DFT results

[RPBE on r²SCAN geometries] substitutional titanium on an tungsten site in a-Ni₅₅W₄₅, mean over sites (remark: the same calculation in r2SCAN missed its lab check; a learned potential made the glass; only 1 site gave a value; sites were chosen for an easy hop of the host's atom): activation energy of the vacancy hop relative to W's own (barrier difference less binding) = -0.64 eV